First-principles data

Crystal; System; Theory; Remark; ¹⁷O quadrupolar coupling constant C_Q [MHz]
a-InGaZnO4 cooled at a rate of 3 × 10¹² K/s; "O atom (bonded to 2 In, 1 Ga and 1 Zn; 3.30 Å from the defect) at an O vacancy (charge 0; the missing O was bonded to 1 In, 1 Ga and 1 Zn; nearest metals In at 1.7 Å, Zn at 2.0 Å, Ga at 2.1 Å, Zn at 2.8 Å and Ga at 3.1 Å)"; LAK on r²SCAN geometries; "such values missed their lab check; a learned potential made the glass; it may ionize in a larger cell"; -2.89